Simulation summary

crystal, case, functional, remark, principal ²⁹Si hyperfine value (smallest in size) [MHz], principal ²⁹Si hyperfine value (middle in size) [MHz], principal ²⁹Si hyperfine value (largest in size) [MHz]
elemental silicon-I, "complex of vanadium in an interstitial position and an Au substitutional, charge +2, spin 1, about C2v symmetry, nucleus: Si with 4 Si at 2.34 to 2.35 Å, 4.8 Å from the atom with the most spin, mean of 2 alike", HSE06 hybrid DFT, the isotropic part lacks core polarization, -10.5, -10.5, -14.6
4H-carborundum, "complex of O in an interstitial position and P at the C position, 4H polytype, charge 0, spin 1/2, on the quasi-cubic site of C, about C1 symmetry, nucleus: Si with 4 C at 1.88 to 1.90 Å, 2.69 Å from the atom with the most spin", HSE06 hybrid DFT, "this charge is never the stable one; probably depends on the cell's size; sensitive to the k-mesh; rough, as it's sensitive to the k-mesh; the isotropic part lacks core polarization", -27.3, -27.6, -31.9